DFT results

ordered ScTi3As0.5P1.5 [Amm2] by r2SCAN meta-GGA → calculated E_g 0.00 eV